DFT results

* 4H-SiC(000-1) with each top C singly capped by H, 1.0 H per nm² of which are replaced by F, simulation cell with a 0.98 nm² cross-section parallel to the surface: r2SCAN+rVV10 (remark: on the hexagonally stacked one of this polytype's two terraces) N_broken (back bonds, per cell) 0
* initially bare m-WO3(001) after adsorption of 1.8 HBr/nm², simulation cell with a 1.08 nm² cross-section parallel to the surface: r2SCAN+rVV10 N_broken (back bonds, per cell) 0
* initially bare InP(110), after adsorbing 5.4 I per nm², 1.47 nm² cell: r2SCAN+rVV10 (remark: a rebuilt layer, which a real surface needn't reach) N_broken (back bonds, per cell) 8
* silicon (110), monolayer hydrogen-terminated (one H per top Si atom), after 7.2 H per nm² are replaced by iodine, simulation cell with a 1.25 nm² cross-section parallel to the surface: r2SCAN+rVV10 (remark: a rebuilt layer, which a real surface needn't reach) N_broken (back bonds, per cell) 3
* initially bare a-InGaZnO4 with 3.4 HF adsorbed per nm², simulation cell with a 1.16 nm² cross-section parallel to the surface: r2SCAN+rVV10 (remark: a rebuilt layer, which a real surface needn't reach; one patch of a glass that a learned potential made) N_broken (back bonds, per cell) 10
* I-covered Au(100) at a coverage of 11.9 I atoms/nm², starting from the clean surface, simulation cell with a 1.34 nm² cross-section parallel to the surface: r2SCAN+rVV10 (remark: a lower structure may exist; a rebuilt layer, which a real surface needn't reach) N_broken (back bonds, per cell) 31
* SiO2(0001) α-quartz surface bearing 9.7 F atoms per square nanometre, after each of 2.8 O atoms per square nanometre was swapped for 2 F atoms, simulation cell with a 1.44 nm² cross-section parallel to the surface: r2SCAN+rVV10 N_broken (back bonds, per cell) 0